{"formula": "amorphous Si₃N₄ surface with F and NH densities of 4.3 and 4.3 nm⁻², respectively", "case": "B atom (bonded to 3 Cl, and to N of the surface) of intact adsorbed BCl3, areal coverage of 0.86 per square nanometer", "xc": "PBEsol ΔSCF on r2SCAN+rVV10 geometries", "remark": "its lab check passed, but had no case like this; one small patch, and a learned potential made the glass; the surface is metastable, as it has a lower form", "B 1s binding energy (referenced to the vacuum level of the adsorbate-free surface, calibrated to one measured line) [eV]": 197.21}